crystal; symmetry; theory; energy of mixing from MgAl2O4 and ZnAl2O4 in the Fd-3m structure [meV/atom]
MgZnAl4O8; F-43m; rSCAN; -1.368